α-cristobalite SiO₂(101) surface with a single-silanol density of 4.9 nm⁻², reaction Hf-O-H* + AlMe3 → Hf-O-AlMe2* + CH4 (next cycle's ligand exchange; following O-H* + HfCl4 → O-HfCl3* + HCl and then O-HfCl3* + H2O → O-HfCl2(OH)* + HCl and then O-HfCl2(OH)* + H2O → O-HfCl(OH)2* + HCl and then O-HfCl(OH)2* + H2O → O-Hf(OH)3* + HCl; the grafted Hf is bonded to one O and one OH of the surface), surface cell area 1.63 nm²
functional: RPBE//r2SCAN+rVV10
remark: not checked against measurements
reactant adsorption energy (negative if bound): -0.48 eV
ΔE_rxn from the separated reactants to the separated products: -1.58 eV
energy of reaction from isolated reactants to isolated products, at the best site identified: -1.93 eV
energy of reaction from isolated reactants to adsorbed products, before any product desorbs: -1.46 eV
ΔE_des of the gaseous product: -0.12 eV

H-terminated Si(110) except at the reaction site, reaction GeH3Cl(g) → GeH3* + Cl* (dissociative adsorption) at two bonded surface atoms (bare Si and bare Si), surface cell area 1.25 nm²
functional: RPBE//r2SCAN+rVV10
remark: not checked against measurements
reactant adsorption energy (negative if bound): 0.13 eV
reaction energy relative to the separated reactants: -1.85 eV

Si0.5Ge0.5(100)-(2×1), with one F on each dimer atom, etch step (*Ge)2(*SiF)GeF + HF(g) → (*Ge)2GeF2 + *SiHF (HF breaking the Ge-Si dimer bond), 1.22 nm² cell
functional: RPBE//r2SCAN+rVV10
remark: not checked against measurements; one random arrangement of the alloy
reactant adsorption energy before reaction (negative means binding): -0.01 eV
reaction energy from the separated reactants to the product: -0.21 eV